Computed values

crystal & space group & system & method & remark & result \\
\hline
AlCuCoTa & F-43m, #216 & - & MACE-MPA-0 (machine-learned potential) & - & lowest optical phonon at the zone centre (negative if imaginary) 123.4 cm⁻¹ \\
(110)-oriented CrMg2SrN4 surface & Pmn2_1, #31 & d_slab = 8.8 Å & HISS & - & calculated smallest direct gap 2.716 eV \\
ZnAgPd2 & P4/mmm, #123 & Ag_Pd[0] defect, simulation box of 32 atoms & r2SCAN+D3(BJ) & - & density of states within about 0.4 eV of the Fermi level 0.233 states/eV per atom \\
ordered Al0.125In0.125Ga0.75Te0.5Se0.5 & P1, #1 & - & TM & doubtful: it includes the strain energy of another functional's geometry & energy of mixing from InGa3Te2Se2 and AlGa3Te2Se2 in the Cm structure -0.340 meV/atom \\